PBEsol on HSE06 geometries gives a Tc-for-Al substitution (TcAl) in α-aluminum(III) oxide (R3̄c) (charge +1, spin 3/2, about C3 symmetry, nucleus: Al with 6 O at 1.85 to 1.98 Å, 3.52 Å from the atom with the most spin, mean of 3 alike) a ²⁷Al quadrupolar coupling constant of -1.48 MHz and a Voronoi spin population of the atom of 0.004 electrons.